First-principles data

* hexagonal gallium mononitride, F in an interstitial position, charge 0, spin 1/2, about Cs symmetry, nucleus: Ga with 4 N at 1.93 to 1.95 Å, 4.1 Å from the atom with the most spin, mean of 2 alike: HSE06 (remark: this charge is never the stable one; the sign means little, as η is near 1) quadrupole coupling eQVzz/h of ⁶⁹Ga -1.42 MHz, field-gradient asymmetry η 0.92